Computed values

We ran r²SCAN+rVV10 on a surface O atom (bonded to 2 H and Hf; donating an H bond to O; 0.1 Å below the adsorbate-free surface's top heavy atom) beside reacted HCl (split into Cl (on Hf) and H (on O)) on non-crystalline HfO₂ carrying 6.7 OH per nm² of surface (coverage 0.84 per nm²) (remark: one small patch, and a learned potential made the glass; other products may be lower) and found that its shortest bond length O-H is 0.96 Å, its longest bond length O-H is 1.05 Å, its bond length O-Hf is 2.17 Å and its hydrogen-bond length from H to its acceptor (donated to O) is 1.41 Å.
When a surface O atom (bonded to 2 H and Zr; donating an H bond to S; 0.5 Å above the adsorbate-free surface's top heavy atom) beside reacted HexSH (split into C6H13S (on Zr) and H (on O)) on hydroxylated (1̄11) surface of monoclinic ZrO₂ with 4.5 bridging OH groups per nm² (coverage 0.75 per nm²) is calculated with r²SCAN+rVV10 (remark: other products may be lower), the shortest bond length O-H is 0.96 Å, the longest bond length O-H is 1.03 Å, the bond length O-Zr is 2.28 Å and the hydrogen-bond length from H to its acceptor (donated to S) is 1.95 Å.
We ran r²SCAN+rVV10 on a surface O atom (bonded to 2 H and In; donating an H bond to O; 0.2 Å above the adsorbate-free surface's top heavy atom) beside intact adsorbed SiHCl3 on amorphous InGaZnO4 with 6.9 OH per nm² (coverage 0.86 per nm²) (remark: one small patch, and a learned potential made the glass; the surface is metastable, as it has a lower form; at best metastable, as a reacted form is lower; a bond of the surface opens) and found that its shortest bond length O-H is 0.97 Å, its longest bond length O-H is 1.00 Å, its bond length O-In is 2.23 Å and its hydrogen-bond length from H to its acceptor (donated to O) is 1.71 Å.
We ran r²SCAN+rVV10 on a surface O atom (bonded to 2 H and Zn; donating 2 H bonds to O; 0.6 Å above the adsorbate-free surface's top heavy atom) beside intact adsorbed MoO2Cl2 on hydroxylated wurtzite ZnO(0001) with a bridging OH density of 5.6 × 10¹⁴ cm⁻² (coverage 0.92 per nm²) (remark: the slab has an unscreened polarization field; partly dissociated, with a bond stretched by over 18%; a bond of the surface opens) and found that its shortest bond length O-H is 0.98 Å, its longest bond length O-H is 1.00 Å, its bond length O-Zn is 2.04 Å and its shortest hydrogen-bond length from H to its acceptor (donated to O) is 1.67 Å.
When an O atom (bonded to 2 H, and to Ta of the surface) of intact adsorbed H2O on bare cubic TaN(100), distorted (coverage 0.65 per nm²) is calculated with r²SCAN+rVV10 (remark: the thin slab distorts; the surface is metastable, as it has a lower form; at best metastable, as a reacted form is lower), the shortest bond length O-H is 0.97 Å, the longest bond length O-H is 0.98 Å, the bond length O-Ta (to the surface) is 2.26 Å and the height above the adsorbate-free surface's top heavy atom is 1.6 Å.
We ran r²SCAN+rVV10 on a surface O atom (bonded to 2 H and Al; donating an H bond to Cl, donating an H bond to O; level with the adsorbate-free surface's top heavy atom) beside reacted HfCl4 (split into Cl3Hf (on O) and Cl (with no bond to the surface)) on AlN(0001) with H₂O adsorbed on a quarter of the first-layer Al atoms and OH on all the others (coverage 1.00 per nm²) (remark: the slab has an unscreened polarization field; the surface is metastable, as it has a lower form; other products may be lower) and found that its shortest bond length O-H is 0.98 Å, its longest bond length O-H is 1.10 Å, its bond length O-Al is 1.81 Å, its hydrogen-bond length from H to its acceptor (donated to O) is 1.37 Å and its hydrogen-bond length from H to its acceptor (donated to Cl) is 2.16 Å.
When an O atom (bonded to 2 H, and to Al of the surface; donating an H bond to O) of intact adsorbed H2O on Al₂O₃ (amorphous, bare surface) (coverage 0.90 per nm²) is calculated with r²SCAN+rVV10 (remark: one small patch, and a learned potential made the glass; at best metastable, as a reacted form is lower), the shortest bond length O-H is 0.97 Å, the longest bond length O-H is 0.98 Å, the bond length O-Al (to the surface) is 1.99 Å, the hydrogen-bond length from H to its acceptor (donated to O) is 2.08 Å and the height above the adsorbate-free surface's top heavy atom is -0.5 Å.